amorphous SiO2 with 4.1 OH per nm², chlorotrimethylsilane adsorbed, 1.45 nm² cell
functional: optB88-vdW//r2SCAN+rVV10
remark: not checked against measurements; one patch of a glass that a learned potential made; the slab has a lower form
molecular adsorption energy (negative if bound): -1.07 eV

amorphous HfO2 with 6.7×10¹⁴ OH/cm², (cyclopentadienyl)tris(dimethylamido)hafnium adsorbed on a full inhibitor layer of 2,2,6,6-tetramethyl-3,5-heptanedione (enol) (bound by Hthd + OH* → C11H19O2* + H2O; 1.7 per nm²), less one molecule per cell,, 1.19 nm² surface unit cell
functional: r2SCAN+rVV10
remark: not checked against measurements; one patch of a glass that a learned potential made
molecular adsorption energy (negative if bound): -1.14 eV

amorphous Si3N4 with surface densities of 4.3 NH2 and 4.3 NH per nm², B2H6 adsorbed, 1.16 nm² surface unit cell
functional: optB88-vdW//r2SCAN+rVV10
remark: not checked against measurements; one patch of a glass that a learned potential made; the slab has a lower form
molecular adsorption energy (negative if bound): -0.48 eV

W(110) (clean surface), bis(ethylcyclopentadienyl)ruthenium adsorbed on a full inhibitor layer of acetic acid (bound by AcOH → C2H3O2* + ½ H2; 7.4 per nm²), 1.48 nm² surface unit cell
functional: optB88-vdW//r2SCAN+rVV10
remark: not checked against measurements
molecular adsorption energy (negative if bound): -0.74 eV

amorphous Al2O3 with 7.2×10¹⁴ OH/cm², MoCl5 adsorbed on a full inhibitor layer of benzotriazole (bound by benzotriazole + OH* → C6H4N3* + H2O; 3.6 per nm²), less one molecule per cell,, 1.11 nm² surface unit cell
functional: optB88-vdW//r2SCAN+rVV10
remark: not checked against measurements; one patch of a glass that a learned potential made; the slab has a lower form
molecular adsorption energy (negative if bound): -1.64 eV

clean TiN(100), tetrakis(dimethylamido)zirconium adsorbed on a full inhibitor layer of acetylacetone (enol) (bound by Hacac → C5H7O2* + ½ H2; 3.4 per nm²), less one molecule per cell,, 1.78 nm² surface unit cell
functional: r2SCAN+rVV10
remark: not checked against measurements
molecular adsorption energy (negative if bound): -0.78 eV

bare Cu(111), bis(ethylcyclopentadienyl)ruthenium adsorbed on a full inhibitor layer of pyridine (bound by pyridine → C5H4N* + ½ H2; 4.7 per nm²), less one molecule per cell,, 1.48 nm² cell
functional: r2SCAN+rVV10
remark: not checked against measurements
molecular adsorption energy (negative if bound): -0.90 eV

bare Ru(0001), (diisopropylamino)silane adsorbed on a full inhibitor layer of aniline (bound by aniline → C6H6N* + ½ H2; 1.9 per nm²), 1.57 nm² cell
functional: r2SCAN+rVV10
remark: not checked against measurements
molecular adsorption energy (negative if bound): -3.36 eV

Mo(110) (clean surface), MoF6 adsorbed, 1.12 nm² surface unit cell
functional: optB88-vdW//r2SCAN+rVV10
remark: not checked against measurements
molecular adsorption energy (negative if bound): -2.79 eV